Computed values

compound	case	theory	remark	result
gas-phase ligand exchange between SiH2I2 and Al(CH3)2Cl to form SiHClI2 and AlH(CH3)2	-	transition-state theory with Eckart tunneling on CCSD(T)//ωB97X-D3(BJ)	not checked against measurements; its basis overbinds saddles with such heavy atoms, so the barrier is probably too low	base-10 logarithm of the limiting high-pressure rate constant k∞ in cm³ molecule⁻¹ s⁻¹ at 100 °C -26.9; base-10 logarithm of the limiting high-pressure rate constant k∞ in cm³ molecule⁻¹ s⁻¹ at 200 °C -24.4; base-10 logarithm of the limiting high-pressure rate constant k∞ in cm³ molecule⁻¹ s⁻¹ at 300 °C -22.8; base-10 logarithm of the limiting high-pressure rate constant k∞ in cm³ molecule⁻¹ s⁻¹ at 400 °C -21.6
the gas-phase oxidative addition Pt(CH2CHCH2)2 + SiH4 → PtH(CH2CHCH2)2(SiH3)	-	transition-state theory with Eckart tunneling on ωB97M-V//ωB97X-D3(BJ)	this method missed its lab check on rates; may be far slower at low pressure	base-10 logarithm of the limiting high-pressure rate constant k∞ in cm³ molecule⁻¹ s⁻¹ at 100 °C -17.9; base-10 logarithm of the limiting high-pressure rate constant k∞ in cm³ molecule⁻¹ s⁻¹ at 200 °C -16.8; base-10 logarithm of the limiting high-pressure rate constant k∞ in cm³ molecule⁻¹ s⁻¹ at 300 °C -16.1; base-10 logarithm of the limiting high-pressure rate constant k∞ in cm³ molecule⁻¹ s⁻¹ at 400 °C -15.6
gas-phase oxidative addition of N2H4 to the Ir amidinate Ir(Me-amd)(CO)2 to give Ir(Me-amd)(NH2)2(CO)2	Me-amd: N,N'-dimethylacetamidinate	transition-state theory with Eckart tunneling on PBE0-D3(BJ)//ωB97X-D3(BJ)	the same calculation in ωB97M-V missed its lab check on rates; spin-contaminated; may be far slower at low pressure	base-10 logarithm of the limiting high-pressure rate constant k∞ in cm³ molecule⁻¹ s⁻¹ at 100 °C -42.9; base-10 logarithm of the limiting high-pressure rate constant k∞ in cm³ molecule⁻¹ s⁻¹ at 200 °C -37.1; base-10 logarithm of the limiting high-pressure rate constant k∞ in cm³ molecule⁻¹ s⁻¹ at 300 °C -33.2; base-10 logarithm of the limiting high-pressure rate constant k∞ in cm³ molecule⁻¹ s⁻¹ at 400 °C -30.5
gas-phase silylation Ir(hfac)(CO)2 + SiH4 → Ir(SiH3)(CO)2 + Hhfac	Hhfac: hexafluoroacetylacetone (enol), hfac: hexafluoroacetylacetonate	transition-state theory with Eckart tunneling on r²SCAN-D4//ωB97X-D3(BJ)	not checked against measurements	base-10 logarithm of the limiting high-pressure rate constant k∞ in cm³ molecule⁻¹ s⁻¹ at 100 °C -25.5; base-10 logarithm of the limiting high-pressure rate constant k∞ in cm³ molecule⁻¹ s⁻¹ at 200 °C -21.4; base-10 logarithm of the limiting high-pressure rate constant k∞ in cm³ molecule⁻¹ s⁻¹ at 300 °C -19.0; base-10 logarithm of the limiting high-pressure rate constant k∞ in cm³ molecule⁻¹ s⁻¹ at 400 °C -17.9
gas-phase abstraction reaction of O atoms with Zn(CH3)2 to give Zn(CH2)(CH3) and OH	-	transition-state theory with Eckart tunneling on PBE0-D3(BJ)//ωB97X-D3(BJ)	in ωB97M-V at 300 °C it's limited by collisions, so only an upper bound; overstated, as the saddle lies below the reactants; the pair may be trapped as a complex	base-10 logarithm of the limiting high-pressure rate constant k∞ in cm³ molecule⁻¹ s⁻¹ at 100 °C -9.2; base-10 logarithm of the limiting high-pressure rate constant k∞ in cm³ molecule⁻¹ s⁻¹ at 200 °C -9.2; base-10 logarithm of the limiting high-pressure rate constant k∞ in cm³ molecule⁻¹ s⁻¹ at 300 °C -9.1; base-10 logarithm of the limiting high-pressure rate constant k∞ in cm³ molecule⁻¹ s⁻¹ at 400 °C -9.1
the gas-phase protolysis Si(CH3)4 + CH3CH2OH → Si(CH3)3(OCH2CH3) + CH4	-	transition-state theory with Eckart tunneling on ωB97M-V//ωB97X-D3(BJ)	this method missed its lab check on rates	base-10 logarithm of the limiting high-pressure rate constant k∞ in cm³ molecule⁻¹ s⁻¹ at 100 °C -40.1; base-10 logarithm of the limiting high-pressure rate constant k∞ in cm³ molecule⁻¹ s⁻¹ at 200 °C -34.7; base-10 logarithm of the limiting high-pressure rate constant k∞ in cm³ molecule⁻¹ s⁻¹ at 300 °C -31.1; base-10 logarithm of the limiting high-pressure rate constant k∞ in cm³ molecule⁻¹ s⁻¹ at 400 °C -28.6
the gas-phase ligand exchange RhCl3 + GeH4 → RhHCl2 + GeH3Cl	-	transition-state theory with Eckart tunneling on ωB97M-V//ωB97X-D3(BJ)	not checked against measurements; in ωB97M-V at 300 °C it's limited by collisions, so only an upper bound; a ground state's spin is unsure; needs a change of spin, so may be far slower; another path, which needs no crossing of spins, may set the rate; overstated, as the saddle lies below the reactants	common logarithm of the limiting high-pressure second-order rate constant in cm³/(molecule·s) at 100 °C via the triplet pathway -9.5; common logarithm of the limiting high-pressure second-order rate constant in cm³/(molecule·s) at 200 °C via the triplet pathway -9.5; common logarithm of the limiting high-pressure second-order rate constant in cm³/(molecule·s) at 300 °C via the triplet pathway -9.6; common logarithm of the limiting high-pressure second-order rate constant in cm³/(molecule·s) at 400 °C via the triplet pathway -9.8
the gas-phase abstraction Nb(CH3O)5 + OH → Nb(CH3O)4(HCHO) + H2O	-	transition-state theory with Eckart tunneling on PBE0-D3(BJ)//ωB97X-D3(BJ)	not checked against measurements; in ωB97M-V at 300 °C it's limited by collisions, so only an upper bound; overstated, as the saddle lies below the reactants	base-10 logarithm of the limiting high-pressure rate constant k∞ in cm³ molecule⁻¹ s⁻¹ at 100 °C -9.3; base-10 logarithm of the limiting high-pressure rate constant k∞ in cm³ molecule⁻¹ s⁻¹ at 200 °C -9.2; base-10 logarithm of the limiting high-pressure rate constant k∞ in cm³ molecule⁻¹ s⁻¹ at 300 °C -9.2; base-10 logarithm of the limiting high-pressure rate constant k∞ in cm³ molecule⁻¹ s⁻¹ at 400 °C -9.2
the gas-phase protolysis HfCl4 + CH3CH2OH → Hf(CH3CH2O)Cl3 + HCl	-	transition-state theory with Eckart tunneling on ωB97M-V//ωB97X-D3(BJ)	this method missed its lab check on rates	base-10 logarithm of the limiting high-pressure rate constant k∞ in cm³ molecule⁻¹ s⁻¹ at 100 °C -13.6; base-10 logarithm of the limiting high-pressure rate constant k∞ in cm³ molecule⁻¹ s⁻¹ at 200 °C -13.7; base-10 logarithm of the limiting high-pressure rate constant k∞ in cm³ molecule⁻¹ s⁻¹ at 300 °C -13.7; base-10 logarithm of the limiting high-pressure rate constant k∞ in cm³ molecule⁻¹ s⁻¹ at 400 °C -13.7
reaction of SiH2Cl2 with CH3SH to form SiH2ClSCH3 and HCl in the gas phase	-	transition-state theory with Eckart tunneling on PBE0-D3(BJ)//ωB97X-D3(BJ)	the same calculation in ωB97M-V missed its lab check on rates; part of the path wasn't followed, so the barrier may be higher	base-10 logarithm of the limiting high-pressure rate constant k∞ in cm³ molecule⁻¹ s⁻¹ at 100 °C -25.3; base-10 logarithm of the limiting high-pressure rate constant k∞ in cm³ molecule⁻¹ s⁻¹ at 200 °C -22.9; base-10 logarithm of the limiting high-pressure rate constant k∞ in cm³ molecule⁻¹ s⁻¹ at 300 °C -21.4; base-10 logarithm of the limiting high-pressure rate constant k∞ in cm³ molecule⁻¹ s⁻¹ at 400 °C -20.2
CpRu(CO)2(C2H5) + CH3CH2OH gas-phase protolysis to Ru(CH3CH2O)(C2H5)(CO)2 + CpH	-	transition-state theory with Eckart tunneling on ωB97M-V//ωB97X-D3(BJ)	this method missed its lab check on rates	base-10 logarithm of the limiting high-pressure rate constant k∞ in cm³ molecule⁻¹ s⁻¹ at 100 °C -34.3; base-10 logarithm of the limiting high-pressure rate constant k∞ in cm³ molecule⁻¹ s⁻¹ at 200 °C -30.2; base-10 logarithm of the limiting high-pressure rate constant k∞ in cm³ molecule⁻¹ s⁻¹ at 300 °C -27.6; base-10 logarithm of the limiting high-pressure rate constant k∞ in cm³ molecule⁻¹ s⁻¹ at 400 °C -25.7
reaction of Sn(CH3)4 with CH3OH to form Sn(CH3O)(CH3)3 and CH4 in the gas phase	-	transition-state theory with Eckart tunneling on ωB97M-V//ωB97X-D3(BJ)	this method missed its lab check on rates	base-10 logarithm of the limiting high-pressure rate constant k∞ in cm³ molecule⁻¹ s⁻¹ at 100 °C -32.1; base-10 logarithm of the limiting high-pressure rate constant k∞ in cm³ molecule⁻¹ s⁻¹ at 200 °C -28.3; base-10 logarithm of the limiting high-pressure rate constant k∞ in cm³ molecule⁻¹ s⁻¹ at 300 °C -25.7; base-10 logarithm of the limiting high-pressure rate constant k∞ in cm³ molecule⁻¹ s⁻¹ at 400 °C -23.8
gas-phase methyl/chloride exchange between (CH3C5H4)Pt(CH3)3 and AlCl3, forming (CH3C5H4)Pt(CH3)2Cl and Al(CH3)Cl2	-	transition-state theory with Eckart tunneling on PBE0-D3(BJ)//ωB97X-D3(BJ)	not checked against measurements	base-10 logarithm of the limiting high-pressure rate constant k∞ in cm³ molecule⁻¹ s⁻¹ at 300 °C -20.7
gas-phase ligand exchange Hf(N(CH3)2)3Cp + Si2H6 → HfH(N(CH3)2)2Cp + CH3N(CH3)SiH2SiH3	-	transition-state theory with Eckart tunneling on PW6B95-D3(BJ)//ωB97X-D3(BJ)	not checked against measurements	base-10 logarithm of the limiting high-pressure rate constant k∞ in cm³ molecule⁻¹ s⁻¹ at 100 °C -19.4; base-10 logarithm of the limiting high-pressure rate constant k∞ in cm³ molecule⁻¹ s⁻¹ at 200 °C -18.7; base-10 logarithm of the limiting high-pressure rate constant k∞ in cm³ molecule⁻¹ s⁻¹ at 300 °C -18.2; base-10 logarithm of the limiting high-pressure rate constant k∞ in cm³ molecule⁻¹ s⁻¹ at 400 °C -17.8
the gas-phase silylation MoO2(acac)2 + SiH2Cl2 → MoO2(SiHCl2)(acac) + Hacac	Hacac: acetylacetone (enol), acac: acetylacetonate	transition-state theory with Eckart tunneling on PBE0-D3(BJ)//ωB97X-D3(BJ)	not checked against measurements	base-10 logarithm of the limiting high-pressure rate constant k∞ in cm³ molecule⁻¹ s⁻¹ at 100 °C -39.9; base-10 logarithm of the limiting high-pressure rate constant k∞ in cm³ molecule⁻¹ s⁻¹ at 200 °C -34.7; base-10 logarithm of the limiting high-pressure rate constant k∞ in cm³ molecule⁻¹ s⁻¹ at 300 °C -31.3; base-10 logarithm of the limiting high-pressure rate constant k∞ in cm³ molecule⁻¹ s⁻¹ at 400 °C -28.9
gas-phase reaction Rh(EtCp)(CO)2 + OH ⟶ Rh(cyclo[C(CH2CH2)CHCHCHCH])(CO)2 + H2O, an abstraction	-	transition-state theory with Eckart tunneling on r²SCAN-D4//ωB97X-D3(BJ)	not checked against measurements	base-10 logarithm of the limiting high-pressure rate constant k∞ in cm³ molecule⁻¹ s⁻¹ at 100 °C -9.8; base-10 logarithm of the limiting high-pressure rate constant k∞ in cm³ molecule⁻¹ s⁻¹ at 200 °C -10.4; base-10 logarithm of the limiting high-pressure rate constant k∞ in cm³ molecule⁻¹ s⁻¹ at 300 °C -10.9; base-10 logarithm of the limiting high-pressure rate constant k∞ in cm³ molecule⁻¹ s⁻¹ at 400 °C -11.2
gas-phase ligand exchange NiCp(NO) + AlCl3 → NiCl(NO) + AlCpCl2	-	transition-state theory with Eckart tunneling on r²SCAN-D4//ωB97X-D3(BJ)	not checked against measurements; in ωB97M-V at 300 °C it's limited by the products' separation, so only an upper bound; spin-contaminated; one step's saddle wasn't found in DFT; overstated, as the saddle lies below the reactants	base-10 logarithm of the limiting high-pressure rate constant k∞ in cm³ molecule⁻¹ s⁻¹ at 100 °C -24.1; base-10 logarithm of the limiting high-pressure rate constant k∞ in cm³ molecule⁻¹ s⁻¹ at 200 °C -20.7; base-10 logarithm of the limiting high-pressure rate constant k∞ in cm³ molecule⁻¹ s⁻¹ at 300 °C -18.5; base-10 logarithm of the limiting high-pressure rate constant k∞ in cm³ molecule⁻¹ s⁻¹ at 400 °C -17.0
gas-phase abstraction reaction of Al(CH3)2Cl with CF3 to give Al(CH2)(CH3)Cl and CHF3	-	transition-state theory with Eckart tunneling on CCSD(T)//ωB97X-D3(BJ)	this method's rates of abstraction were about tenfold off measurements	base-10 logarithm of the limiting high-pressure rate constant k∞ in cm³ molecule⁻¹ s⁻¹ at 100 °C -19.0; base-10 logarithm of the limiting high-pressure rate constant k∞ in cm³ molecule⁻¹ s⁻¹ at 200 °C -18.2; base-10 logarithm of the limiting high-pressure rate constant k∞ in cm³ molecule⁻¹ s⁻¹ at 300 °C -17.6; base-10 logarithm of the limiting high-pressure rate constant k∞ in cm³ molecule⁻¹ s⁻¹ at 400 °C -17.1
gas-phase ligand exchange between BBr3 and SiH2I2 to form BBr2I and SiH2BrI	-	transition-state theory with Eckart tunneling on PBE0-D3(BJ)//ωB97X-D3(BJ)	not checked against measurements	base-10 logarithm of the limiting high-pressure rate constant k∞ in cm³ molecule⁻¹ s⁻¹ at 100 °C -29.0; base-10 logarithm of the limiting high-pressure rate constant k∞ in cm³ molecule⁻¹ s⁻¹ at 200 °C -26.1; base-10 logarithm of the limiting high-pressure rate constant k∞ in cm³ molecule⁻¹ s⁻¹ at 300 °C -24.2; base-10 logarithm of the limiting high-pressure rate constant k∞ in cm³ molecule⁻¹ s⁻¹ at 400 °C -22.8
gas-phase protonolysis SiI2(CH3)(N(CH3)2) + HI → SiI3N(CH3)2 + CH4	-	transition-state theory with Eckart tunneling on PBE0-D3(BJ)//ωB97X-D3(BJ)	the same calculation in ωB97M-V missed its lab check on rates	base-10 logarithm of the limiting high-pressure rate constant k∞ in cm³ molecule⁻¹ s⁻¹ at 100 °C -38.5; base-10 logarithm of the limiting high-pressure rate constant k∞ in cm³ molecule⁻¹ s⁻¹ at 200 °C -33.4; base-10 logarithm of the limiting high-pressure rate constant k∞ in cm³ molecule⁻¹ s⁻¹ at 300 °C -30.0; base-10 logarithm of the limiting high-pressure rate constant k∞ in cm³ molecule⁻¹ s⁻¹ at 400 °C -27.6
gas-phase ligand exchange between NbH2F3 and SiH4 to form NbH3F2 and SiH3F	-	transition-state theory with Eckart tunneling on CCSD(T)//ωB97X-D3(BJ)	not checked against measurements; its basis overbinds saddles with such heavy atoms, so the barrier is probably too low	base-10 logarithm of the limiting high-pressure rate constant k∞ in cm³ molecule⁻¹ s⁻¹ at 100 °C -18.4; base-10 logarithm of the limiting high-pressure rate constant k∞ in cm³ molecule⁻¹ s⁻¹ at 200 °C -17.3; base-10 logarithm of the limiting high-pressure rate constant k∞ in cm³ molecule⁻¹ s⁻¹ at 300 °C -16.6; base-10 logarithm of the limiting high-pressure rate constant k∞ in cm³ molecule⁻¹ s⁻¹ at 400 °C -16.0
gas-phase reaction of the iridium amidinate complex Ir(Me-amd)(CO)2 with atomic hydrogen to form Ir(CH3NC(CH2)NCH3)(CO)2 and H2	Me-amd: N,N'-dimethylacetamidinate	transition-state theory with Eckart tunneling on PBE0-D3(BJ)//ωB97X-D3(BJ)	not checked against measurements; the pair may be trapped as a complex	base-10 logarithm of the limiting high-pressure rate constant k∞ in cm³ molecule⁻¹ s⁻¹ at 100 °C -13.6; base-10 logarithm of the limiting high-pressure rate constant k∞ in cm³ molecule⁻¹ s⁻¹ at 200 °C -13.1; base-10 logarithm of the limiting high-pressure rate constant k∞ in cm³ molecule⁻¹ s⁻¹ at 300 °C -12.7; base-10 logarithm of the limiting high-pressure rate constant k∞ in cm³ molecule⁻¹ s⁻¹ at 400 °C -12.4
the gas-phase abstraction Ir(EtCp)(CO)2 + OH → Ir(cyclo[C(CH2CH2)CHCHCHCH])(CO)2 + H2O	-	transition-state theory with Eckart tunneling on ωB97M-V//ωB97X-D3(BJ)	not checked against measurements	base-10 logarithm of the limiting high-pressure rate constant k∞ in cm³ molecule⁻¹ s⁻¹ at 100 °C -13.0; base-10 logarithm of the limiting high-pressure rate constant k∞ in cm³ molecule⁻¹ s⁻¹ at 200 °C -13.1; base-10 logarithm of the limiting high-pressure rate constant k∞ in cm³ molecule⁻¹ s⁻¹ at 300 °C -13.1; base-10 logarithm of the limiting high-pressure rate constant k∞ in cm³ molecule⁻¹ s⁻¹ at 400 °C -13.1
gas-phase abstraction MoH2(EtCp)2 + CH3 → MoH2(cyclo[C(CH2CH2)CHCHCHCH])(EtCp) + CH4	-	transition-state theory with Eckart tunneling on PBE0-D3(BJ)//ωB97X-D3(BJ)	not checked against measurements	base-10 logarithm of the limiting high-pressure rate constant k∞ in cm³ molecule⁻¹ s⁻¹ at 100 °C -18.6; base-10 logarithm of the limiting high-pressure rate constant k∞ in cm³ molecule⁻¹ s⁻¹ at 200 °C -17.7; base-10 logarithm of the limiting high-pressure rate constant k∞ in cm³ molecule⁻¹ s⁻¹ at 300 °C -17.0; base-10 logarithm of the limiting high-pressure rate constant k∞ in cm³ molecule⁻¹ s⁻¹ at 400 °C -16.4